At the r2SCAN-L level, BaAl4O7 [P63/m] shows an atomic volume of 12 Å^3/atom. According to HSE06 hybrid DFT, a (110) slab of V-Ir compound VIr8 (thickness ≈ 11 Å, indexed as {100} in the underlying cubic cell, Cu substituted for the outermost Ir) (remark: doubtful) has an electronic density of states near the Fermi level (within about 0.2 eV) of 0.547 states/eV per atom. At the r2SCAN+D3(BJ)-ATM level, a gallium atom occupying a germanium lattice site (GaGe) in Cu2ZnGeTe4 [No. 82] (1 out of 5) shows a calculated energy gap between occupied and unoccupied states of 0.000 eV. At the DFT (PBEsol) level, a fluorine atom occupying an oxygen lattice site (F_O) (next to 4 V) in V2Si2O7 [No. 227] (1 out of 28) shows a net magnetic moment of the simulation cell (spin only) of 17 μ_B and a max. atomic spin moment ms of 1.744 μ_B. At the DFT (PBEsol) level, the (1 1 0) surface of Sr-Ca-Ag compound SrCaAg2 [No. 123] (8.0 Å thick) shows a surface energy σ of 0.6 J/m2. At the r2SCAN meta-GGA level, yttrium cobalt nickel germanide (Y2CoNi3Ge4) [No. 115] shows a net magnetic moment μ of 0.1 μB/atom. According to r2SCAN meta-GGA, Mg substituting for Si (site 1 of 2) in Pt2Si [P31m] (1 in 9) has an electronic density of states near the Fermi level (within about 0.4 eV) of 0.252 states/eV per atom. At the r2SCAN meta-GGA level, a neutral Sr interstitial in Sr2CuO2Cl [R-3m] (24-atom cell) shows a calculated largest energy gap near the Fermi level of 1.845 eV and a calculated energy gap between occupied and unoccupied states of 1.845 eV. According to DFT (PBEsol), the (10-10) surface of Y-Ni-Cu-Al compound Y3Ni2CuAl3 [No. 189] (18.1 Å thick) has a surface energy σ of 1.7 J/m2. According to MACE-MPA-0 (machine-learned potential), a germanium atom occupying an indium lattice site (GeIn) (site 2 of 2) in iridium indium oxide (IrIn8O8) [No. 139] (1 out of 16) has a substitutional energy of 0.6 eV. According to rev-vdW-DF2, Sn2SbAsSTe4 [No. 12] has a mass per unit volume of 6.096 g cm⁻³, a mean nearest-neighbor separation of 2.939 Å, a cell length a of 34.80 Å, a cell length b of 4.245 Å, a lattice constant c of 7.369 Å and a lattice angle β of the conventional cell of 102.1 deg. At the HSE06 hybrid DFT level, Rh substituting for Ge in Hf3Ge2 [P4/mbm] (1 in 12) shows an electronic density of states near the Fermi level (within about 0.4 eV) of 0.520 states/eV per atom. According to r2SCAN meta-GGA, neutral antisite zinc on the cadmium sublattice (ZnCd) in cadmium zinc telluride (CdZn3Te4) [No. 1] (32 atoms per supercell, pure elements as reference) has a formation energy of 0.0 eV. According to mTASK, Al5P3AsSb [R3m] has a hole effective mass (harmonic mean over directions) of 0.300 mₑ. At the DFT (PBEsol) level, a tellurium atom occupying an iodine lattice site (TeI) in NaICl2 [No. 166] (1 out of 7) shows a net magnetic moment of the simulation cell (spin only) of 1 μ_B and a max. atomic spin moment ms of 0.343 μ_B. At the WC level, the (0 1 0) surface of Hf-Nb-Al compound Hf2NbAl [No. 63] (14.8 Å thick) (remark: doubtful: it includes the strain energy of another functional's geometry) shows a surface energy σ of 2.2 J/m2. At the DFT (PBEsol) level, a neutral interstitial nitrogen atom (N_i) in Ag-Zn-Ga compound AgZn5Ga4 [No. 166] (40 atoms per supercell, pure elements as reference) shows a formation energy of 1.0 eV. At the rev-vdW-DF2 level, a (100) film of CaSn4Se6 (about 9 Å thick (on the ordered crystal's own axes), with Te for the outermost Se) shows a work function Φ of 5.0 eV. At the OFR2 level, ThPt4Ge12 [Im-3] shows an electronic density of states near the Fermi level (within about 0.4 eV) of 0.455 states/eV per atom. At the DFT (PBEsol) level, a neutral indium-site vacancy (VIn) in Pd-Au-In compound PdAu2In [No. 123] (supercell size: 32 atoms) shows an electronic density of states near the Fermi level (within about 0.4 eV) of 0.356 states/eV per atom. At the HSE06 hybrid DFT level, a scandium atom occupying a titanium lattice site (ScTi) in NiAs-type titanium(II) selenide (1 out of 18) shows an electronic density of states near the Fermi level (within about 0.4 eV) of 0.460 states/eV per atom. At the r2SCAN+D3(BJ) level, a freestanding sheet of HfVS2Se2 [No. 8] (2-layer-thick film) shows an energy of cleavage of 0.4 J/m2. At the r2SCAN meta-GGA level, the (11-20) surface of V-Ru-Ga compound V3Ru3Ga2 [No. 160] (4.2 Å thick) shows a mean nearest-neighbor separation of 2.360 Å, an extent of the slab's atomic coordinates along the surface normal of 3.223 Å and a closest atom–atom distance of 2.211 Å. At the DFT-LDA level, the (101) surface of Zr4AuGe [P4/mcc] (4.2 Å film) shows a calculated E_gap of 0.0 eV.